Simulation summary

NbW₂ in I4/mmm by DFT-LDA -> ΔH_f -0.06 eV atom⁻¹